First-principles data

Within DFT-r2SCAN, a free-standing (111) nanofilm (thickness 3.04 nm) of zirconium nitride (#225) (23-atomic-layer slab with two Zr-terminated surfaces) (remark: magnetic here, unlike the bulk, perhaps spuriously) is found to have a geometry-optimised interlayer separation (layers 1 and 2 from the top) of 1.288 angstrom, a geometry-optimised interlayer separation (layers 2 and 3 from the top) of 1.276 angstrom and a geometry-optimised interlayer separation (layers 3 and 4 from the top) of 1.351 angstrom. Within DFT-r2SCAN, a free-standing 0.51 nm thick (10-10) film of Ti (P63/mmc) (4 atomic layers, both faces Ti-terminated and cut 0.85 Å above the next layer) (remark: magnetic here, unlike the bulk, perhaps spuriously) is found to have a geometry-optimised interlayer separation (layers 1 and 2 from the top) of 0.948 angstrom, a geometry-optimised interlayer separation (layers 2 and 3 from the top) of 1.387 angstrom and a geometry-optimised interlayer separation (layers 3 and 4 from the top) of 0.948 angstrom. A free-standing (110) nanofilm (thickness 1.12 nm) of tungsten (#229) (5-atomic-layer slab, ordered Cl adsorption on the top side at a coverage of 7 × 10¹⁴ atoms/cm²) was studied in DFT-r2SCAN, where its geometry-optimised interlayer separation (layers 1 and 2 from the top) equals 2.182 angstrom, its geometry-optimised interlayer separation (layers 2 and 3 from the top) equals 2.250 angstrom and its geometry-optimised interlayer separation (layers 3 and 4 from the top) equals 2.251 angstrom. A free-standing (0001) nanofilm (thickness 1.28 nm) of tungsten carbide (#187) (9 atomic planes, W termination on each side, ordered O adsorption on the top surface at 6.8 atoms nm⁻²) was studied in DFT-r2SCAN, where its geometry-optimised interlayer separation (layers 1 and 2 from the top) equals 1.380 angstrom, its geometry-optimised interlayer separation (layers 2 and 3 from the top) equals 1.435 angstrom and its geometry-optimised interlayer separation (layers 3 and 4 from the top) equals 1.417 angstrom. A free-standing 0.73 nm thick (001) film of ZrSi2 (Cmcm) (4 atomic layers) was studied in DFT-r2SCAN, where its geometry-optimised interlayer separation (layers 1 and 2 from the top) equals 1.760 angstrom, its geometry-optimised interlayer separation (layers 2 and 3 from the top) equals 1.920 angstrom and its geometry-optimised interlayer separation (layers 3 and 4 from the top) equals 1.760 angstrom. A free-standing (10-10) nanofilm (thickness 1.17 nm) of Pd$_{2}$Al$_{3}$ (#164) (10-atomic-layer slab with two Al-terminated surfaces) was studied in DFT-r2SCAN, where its geometry-optimised interlayer separation (layers 1 and 2 from the top) equals 1.167 angstrom, its geometry-optimised interlayer separation (layers 2 and 3 from the top) equals 1.220 angstrom and its geometry-optimised interlayer separation (layers 3 and 4 from the top) equals 1.156 angstrom. A free-standing 1.09 nm thick (112) film of NbP (I41md) (10 atomic layers, unlike faces with the top one Nb-terminated, with 3.4 O atoms/nm² adsorbed in an ordered layer on the top face) was studied in DFT-r2SCAN, where its geometry-optimised interlayer separation (layers 1 and 2 from the top) equals 0.304 angstrom, its geometry-optimised interlayer separation (layers 2 and 3 from the top) equals 1.859 angstrom and its geometry-optimised interlayer separation (layers 3 and 4 from the top) equals 0.375 angstrom. A free-standing 0.49 nm thick (110) film of Ni (Fm-3m) (4 atomic layers) was studied in DFT-PBEsol, where its geometry-optimised interlayer separation (layers 1 and 2 from the top) equals 1.088 angstrom, its geometry-optimised interlayer separation (layers 2 and 3 from the top) equals 1.299 angstrom and its geometry-optimised interlayer separation (layers 3 and 4 from the top) equals 1.088 angstrom. Within DFT-r2SCAN, a free-standing (100) nanofilm (thickness 3.08 nm) of tantalum nitride (#225) (thickness of 14 atomic planes) (remark: partly reconstructed from the ideal cut) is found to have a geometry-optimised interlayer separation (layers 1 and 2 from the top) of 2.244 angstrom, a geometry-optimised interlayer separation (layers 2 and 3 from the top) of 2.267 angstrom and a geometry-optimised interlayer separation (layers 3 and 4 from the top) of 2.276 angstrom. A free-standing (110) nanofilm (thickness 1.14 nm) of tungsten disilicide (#139) (5-atomic-layer slab, ordered N adsorption on the top side at a coverage of 5.6 × 10¹⁴ atoms/cm²) was studied in DFT-r2SCAN, where its geometry-optimised interlayer separation (layers 1 and 2 from the top) equals 2.331 angstrom, its geometry-optimised interlayer separation (layers 2 and 3 from the top) equals 2.271 angstrom and its geometry-optimised interlayer separation (layers 3 and 4 from the top) equals 2.278 angstrom. Within DFT-r2SCAN, a free-standing (10-11) nanofilm (thickness 0.78 nm) of tantalum disilicide (#180) (20-layer slab, Si-terminated on both sides, outermost Si–Si interlayer spacing 0.67 Å before relaxation) is found to have a geometry-optimised interlayer separation (layers 1 and 2 from the top) of 0.002 angstrom, a geometry-optimised interlayer separation (layers 2 and 3 from the top) of 0.673 angstrom and a geometry-optimised interlayer separation (layers 3 and 4 from the top) of 0.479 angstrom. Within DFT-r2SCAN, a free-standing (100) nanofilm (thickness 1.12 nm) of palladium monosilicide (#62) (16-atomic-layer slab, Si-terminated on both sides, unrelaxed spacing of 0.97 Å to the subsurface Pd layer) is found to have a geometry-optimised interlayer separation (layers 1 and 2 from the top) of 0.897 angstrom, a geometry-optimised interlayer separation (layers 2 and 3 from the top) of 0.008 angstrom and a geometry-optimised interlayer separation (layers 3 and 4 from the top) of 0.883 angstrom.